Compound & Space group & System & Method & Result & experiment \\
\hline
Cd$_3$HgSTe$_3$ & P3m1 & uniaxially strained by -0.5% along [11$\bar{2}$0] & LDA & volume per atom 31 Å³/atom & - \\
V$_4$NiPd & Cmmm & biaxially strained by +1.5% in the (001) plane & r2SCAN & lattice parameter a 4.026 Å; lattice parameter b 12.25 Å; cell parameter along the c axis 3.166 Å; ρ$_{calc}$ 7.845 g/cc; average nearest-neighbor distance 2.561 Å; shortest V–X distance (X in the first shell) 2.561 Å & - \\
As$_2$S$_3$ & Pnma & - & DSH & computed E$_g$^dir 1.830 eV & As2S3 (phase not stated): smallest direct gap 2.9 eV (single crystal, 10 K, strong direct-transition edge, optical absorption) \\
Ag$_4$Pb$_2$S$_2$Te$_3$Se & P1 & - & PBEsol & ρ$_{calc}$ 6.474 g/cc; average nearest-neighbor distance 2.568 Å; lattice parameter a 7.190 Å; lattice parameter b 7.397 Å; cell parameter along the c axis 7.543 Å; average of the 4 shortest interatomic distances from the Pb site 2.764 Å & - \\